Computed values

Q: What does r2SCAN+rVV10 give for LaBiTe (Pnma)?
A: The magnetization M is 0.00 μB/atom.

Task: estimate the r2SCAN meta-GGA result for ordered Ba0.5Ca0.5Te2(112) (#125).
Answer: E_surf 0.38 J/m²

Q: What does r2SCAN+rVV10 give for InPrBa2Te5 (#36)?
A: The crystallographic density D_x is 5.81 g/cc and the decomposition energy (negative if stable) is -13 meV/atom.

Task: estimate the vdW-DF-cx result for LaNbSi (P4/nmm).
Answer: crystallographic density D_x 6.46 g/cc, decomposition energy (negative if stable) 43 meV/atom and electronic density of states at the Fermi level N(E_F) 0.67 per eV per atom

Task: estimate the r2SCAN+rVV10 result for ordered Ba0.8Sr0.2O (#87).
Answer: mean atomic volume 20.2 Å3/atom

Task: estimate the r2SCAN+rVV10 result for post-perovskite PtCaO3.
Answer: formation energy from the elements -1.85 eV per atom

Task: estimate the isotropic Eliashberg theory in r2SCAN result for Ti3B4 (#71).
Answer: isotropic Eliashberg T_c 0.0 K

Q: What does r2SCAN+U give for Co2P5O15 (#13)?
A: The crystallographic density D_x is 3.20 g/cc, the decomposition energy (negative if stable) is 29 meV/atom and the electronic density of states at the Fermi level N(E_F) is 0.22 per eV per atom.

Experimentally, CuGaTe2 (I-42d) has a thermal conductivity of 0.064 W/(cm K) (chalcopyrite).
Q: What does Boltzmann equation in PET-MAD, on a structure that the potential relaxed and DFT didn't give for copper gallium ditelluride (#122) (temperature: 300)?
A: The proportion of lattice thermal conductivity due to interband phonon tunnelling at room temperature (Boltzmann transport, machine-learned interatomic potential) is 1.12 %, the 4ph share of the total scattering rate of heat-carrying phonons at room temperature (phonon BTE with an ML potential) is 15.3 %, the κ-weighted median phonon MFP (MLIP, BTE, 300 K) is 190.8 nm, the κ_ph(300 K) along a from Boltzmann transport with a machine-learned force field is 12.25 W m⁻¹ K⁻¹, the MLIP-BTE κ_l ∥ b at room temperature is 12.25 W m⁻¹ K⁻¹ and the c-axis lattice thermal conductivity at room temperature from the Boltzmann transport equation with a machine-learned potential is 12.14 W m⁻¹ K⁻¹.

Task: estimate the r2SCAN meta-GGA result for BiSr2O4 (#55).
Answer: formation energy from the elements -2.25 eV per atom

Task: estimate the r2SCAN meta-GGA result for Cu3AsSe3S (Cm).
Answer: mean atomic volume 20.5 Å3/atom

Task: estimate the r2SCAN meta-GGA result for cadmium germanium nitride (#33).
Answer: ε(0) 11.4

Task: estimate the r2SCAN meta-GGA result for Al4Fe3Mn2 (#164).
Answer: magnetization M 1.50 μB/atom

Q: What does r2SCAN meta-GGA give for tetradymite Bi2Te2S?
A: The ε_inf is 17.73.

Q: What does r2SCAN meta-GGA give for AuRhCa4 (#15)?
A: The avg. imaginary dielectric constant from band-to-band transitions (800–2500 nm) is 32.6, the average 700–1350 nm optical absorption per particle volume for a small spherical nanoparticle in water is 6.5 μm² per μm³ and the average 400–700 nm optical absorption per particle volume for a small spherical nanoparticle in water is 35.5 μm² per μm³.

Task: estimate the HSE06 hybrid DFT result for perovskite GaSmO3 (remark: 4f levels left out).
Answer: calculated minimum direct energy gap 5.76 eV and calculated E_g (with SOC) 5.69 eV